Calculated properties

compound; symmetry; case; theory; remark; result
orthorhombic Pd₂Se₃; Pbcn, orthorhombic; -; r2SCAN+rVV10; -; "spin polarisation of the current, negative for the minority spin 0.00 %; root-mean-square Fermi velocity 3.98 10⁵ m/s; lowest plasma frequency of any direction 3.01 eV; resistivity times mean free path 19.8 10⁻¹⁶ Ω m²; resistivity times mean free path, along the best axis 17.4 10⁻¹⁶ Ω m²; resistivity times mean free path, along the worst axis 21.6 10⁻¹⁶ Ω m²"
hexagonal ZrAuGa; P-6m2, hexagonal; -; the Boltzmann equation for a metal (on r2SCAN's electron-phonon coupling, with PBEsol's spin-orbit correction); -; "mean free path of electrons at 300 K in r2SCAN, with any correction for spin-orbit coupling 15.0 nm; phonon-limited resistivity at 300 K in r2SCAN, with any correction for spin-orbit coupling 58.67 μΩ cm; resistivity at 300 K of a square wire 8 nm wide in r2SCAN, with any correction for spin-orbit coupling 110.7 μΩ cm; Drude lifetime of the electrons at 300 K 17.83 fs; ratio of the highest to the lowest resistivity by direction in r2SCAN, with any correction for spin-orbit coupling 1.97; phonon-limited resistivity at 300 K along the best direction in r2SCAN, with any correction for spin-orbit coupling 49.06 μΩ cm"
B2 CoAl; Pm-3m; -; optB88-vdW; -; net magnetic moment 0.00 μB per atom
orthorhombic ZrSnSe₄; Imm2, orthorhombic; -; r2SCAN+rVV10; -; "density 5.49 g/cm³; energy above competing phases 58 meV/atom; cohesive energy 4.32 eV/atom"
orthorhombic Na₂SrCl₄; Cmcm, orthorhombic; -; r2SCAN; -; formation energy -2.40 eV per atom
rhombohedral HgZnS₂; R3m, rhombohedral; -; perturbation theory (r2SCAN); -; electronic permittivity, as AMSET was given it 7.1
tetragonal AuGaSe₂; I-42d, tetragonal; -; rev-vdW-DF2; -; volume 25.1 Å³ per atom
trigonal Ca₃Fe₃SbSi₂O₁₄; P321, trigonal; (10-10)-oriented surface; r2SCAN+U+rVV10; -; surface energy 1.21 J/m²
Cu2ZrTe2Se; C2/m; temperature: 300, mass of: Cu, mass: 16.0; Boltzmann equation in r2SCAN, with Cu's mass set to 16; -; "share of the lattice thermal conductivity that is tunnelling between modes at 300 K by the Boltzmann equation in r2SCAN, with one element's mass changed 1.79 %; share of the heat-carrying phonons' scattering that is by four-phonon collisions at 300 K by the Boltzmann equation in r2SCAN, with one element's mass changed 7.0 %; free path beyond which half of the heat is carried at 300 K by the Boltzmann equation in r2SCAN, with one element's mass changed 83.0 nm; lattice thermal conductivity along a at 300 K by the Boltzmann equation in r2SCAN, with one element's mass changed 3.47 W/(m K); lattice thermal conductivity along b at 300 K by the Boltzmann equation in r2SCAN, with one element's mass changed 6.77 W/(m K); lattice thermal conductivity along c at 300 K by the Boltzmann equation in r2SCAN, with one element's mass changed 2.57 W/(m K)"
monoclinic Rb₂GeS₃; C2/m, monoclinic; temperature: 300; derived from AMSET without the carriers' screening of phonons (r2SCAN's bands fitted to HSE06's, with spin-orbit coupling), and from the phonons' Boltzmann equation (r2SCAN); -; peak figure of merit with holes at 600 K for the lattice scaled from 300 K 0.069
trigonal CdSb₂; P-3m1, trigonal; (01-11)-oriented surface; r2SCAN+D4; -; surface energy 0.39 J/m²
tetragonal PbNi₂V₂O₈; I4₁cd, tetragonal; -; r2SCANh; -; net magnetic moment 0.00 μB per atom
orthorhombic RbMgSbO₄·6H₂O; Pmn2₁, orthorhombic; -; r2SCAN+rVV10; -; formation energy -1.35 eV per atom
trigonal NaCaBiF₆; P3, trigonal; -; a photodiode's simulation (drift-diffusion, with HSE06's gap and AMSET on r2SCAN's bands); -; "bandwidth-efficiency product 0.00 GHz; quantum efficiency at 355 nm 0.00 %"
orthorhombic Al₅As₃Se₂S; Pmm2, orthorhombic; -; HSE06; -; net magnetic moment 0.00 μB per atom
hexagonal HfTe; P-6m2, hexagonal; -; r2SCAN; -; volume 23.4 Å³ per atom
orthorhombic Mn₂Co; Cmcm, orthorhombic; -; r2SCAN; -; bulk modulus 118 GPa
orthorhombic RbHf₂Se₆; Immm, orthorhombic; wavelength: 633, thickness: 10; r2SCAN+rVV10, for the best-conducting or the mean polarisation; above a zero of ε1 at 2.74 eV that is too damped to count; energy of the lowest plasmon for the best-conducting or the mean polarisation 14.62 eV
Ge3P4; P-43m; (110) surface; r2SCAN; -; surface energy 0.77 J/m²
orthorhombic AgZnGaTe₃; C222₁, orthorhombic; (100)-oriented surface; r2SCAN+rVV10; -; surface energy 0.50 J/m²
tetragonal GaSiO₃; I4₁/a, tetragonal; -; HSE06; -; computed band gap 4.80 eV
KCuTiSe3; Cmcm; -; r2SCAN; -; computed band gap 0.00 eV
tetragonal Fe₂Ir; I4/mmm, tetragonal; (103)-oriented surface; r2SCAN; -; surface energy 2.49 J/m²
hexagonal LaAg₂Al₃; P6/mmm, hexagonal; -; r2SCAN; -; phonon-limited resistivity at 300 K along the best direction in r2SCAN, with any correction for spin-orbit coupling 17.28 μΩ cm